Compound; Method; Remark; Result
the gas-phase protolysis Pt(NH2)2F4 + NH3 → Pt(NH2)3F3 + HF; ωB97X-D3(BJ); "spin-contaminated; a species has a lower, rearranged form"; "Pt-F distance (reacting bond in the first reactant) 1.93 Å; Pt-F Mayer bond order (reacting bond in the first reactant) 0.70; Hirshfeld charge on the Pt in the first reactant 0.76 e"
gas-phase reaction PtF5I + HI → PtF4I2 + HF; ωB97X-D3(BJ); -; "Pt-F distance (reacting bond in the first reactant) 1.87 Å; Pt-F Mayer bond order (reacting bond in the first reactant) 0.84; Hirshfeld charge on the Pt in the first reactant 0.81 e; H-I distance (reacting bond in the second reactant) 1.61 Å; H-I Mayer bond order (reacting bond in the second reactant) 0.99"
exchange reaction PtHF5(g) + SiH4(g) → PtH2F4(g) + SiH3F(g); ωB97X-D3(BJ); a species has a lower, rearranged form; "Pt-F distance (reacting bond in the first reactant) 1.86 Å; Pt-F Mayer bond order (reacting bond in the first reactant) 0.86; Hirshfeld charge on the Pt in the first reactant 0.90 e"